Simulation summary

compound	space group	case	method	remark	harmonic average of the effective mass of holes over crystal directions [mₑ]
24H-cadmium iodide	-	nanosheet, N = 3 layers	r²SCAN+D3(BJ)	-	0.685
Br7ClTaY	#1	-	LDA	doubtful	1.548
Ge2O6Ti	#5	-	GGA-PBEsol	doubtful	3.948
1T-hafnium diselenide	#164	-	rev-vdW-DF2	doubtful: the gap is so narrow that the bands may be inverted	0.359